DFT results

| crystal | space group | case | method | remark | result | measured |
|---|---|---|---|---|---|---|
| monoclinic yttrium orthoniobate | P2/c, No. 13 | ε_biax = +2.4% in the (001) plane, all other strains zero | GGA-PBEsol | - | mean nearest-neighbour distance 1.981 Å; shortest Y–neighbor distance in the first coordination shell 2.303 Å; largest Y–ligand distance in the first coordination shell 2.536 Å | - |
| tetragonal ScGaAl2N4 (scandium gallium aluminum nitride) | P4mm, No. 99 | - | PET-OMat-S (machine-learned potential) | - | bulk modulus K 210 GPa | - |
| cubic tritin tetranitride | I-43d, No. 220 | - | PBE0@PBE | - | computed VBM–CBM gap 1.59 eV | Sn3N4 (γ, spinel, Fd-3m): band gap 1.55 eV |
| trigonal Ga2NP | P3m1, No. 156 | (0001)-plane biaxial strain: -3% | PBE+D3 | - | electronic DOS in a window of about ±0.2 eV centered on the Fermi energy 0.095 states/eV per atom | - |
| orthorhombic Li3PSeS3 | Aem2, No. 39 | - | DFT-LDA | doubtful: it includes the strain energy of another functional's geometry | energy relative to the Cm ordering 0.770 meV atom⁻¹ | - |
| hexagonal Ba3VRu2O9 (barium vanadium ruthenium oxide) | P63/mmc, No. 194 | - | PBE+U | - | highest spin moment of any atom 1.360 μ_B | - |
| Sn2GeSiO8 | Pmmm | +1.6% uniaxial strain along [100], other dimensions held | HSE06@PBE | - | computed smallest direct gap 2.463 eV | - |
| tetragonal Cr3RuAg4B2 (chromium ruthenium silver boride) | P4/mbm, No. 127 | - | GGA-PBE | - | highest spin moment of any atom 3.560 μ_B | - |
| tetragonal PbRu2ZrO6 (lead ruthenium zirconium oxide) | P4/mmm, No. 123 | - | GGA-PBEsol | - | mass density 8.555 g/cm3; mean nearest-neighbour distance 2.085 Å; unit cell dimension a 3.824 Å; lattice parameter c 7.918 Å; ⟨dNN⟩ (Zr site, 12-fold coordination) 2.517 Å | - |
| orthorhombic Zn2C (zinc carbide) | Pnnm, No. 58 | - | AM05 | - | E_f 0.66 eV/atom | - |
| orthorhombic Ir3Ag intermetallic | Cmmm, No. 65 | - | DFT-LDA | - | electronic DOS in a window of about ±0.2 eV centered on the Fermi energy 1.548 states/eV per atom; mean magnitude of the group velocity on the Fermi surface 3.211 10⁵ m/s | - |
| rhombohedral CdScAlO4 (cadmium scandium aluminum oxide) | R3m, No. 160 | - | GGA-PBEsol | - | E_f -2.41 eV/atom | - |